First-principles data

formula, symmetry, system, theory, G0W0 quasiparticle weight at the Fermi level (r2SCAN starting point), G0W0 band narrowing at the Fermi level (r2SCAN starting point) [%], occupied bandwidth from G₀W₀ on top of r²SCAN [eV]
MgCuSn, F-43m, start: r²SCAN, G₀W₀@r2SCAN, 0.73, 1, 5.58